| formula | system | theory | Co-O distance (bond that the reaction breaks) [Å] | Co-O Mayer bond order (bond that the reaction breaks) | Si-H distance (bond that the reaction breaks) [Å] | Si-H Mayer bond order (bond that the reaction breaks) | Co-H distance (bond that the reaction forms) [Å] | Co-H Mayer bond order (bond that the reaction forms) |
|---|---|---|---|---|---|---|---|---|
| product complex of the gas-phase ligand exchange Co(acac)2 + Si2H6 → CoH(acac) + CH3C(O)CHC(CH3)OSiH2SiH3 | quartet; acac: acetylacetonate | ωB97X-D3(BJ) | 2.09 | 0.23 | 5.05 | 0.00 | 1.60 | 0.97 |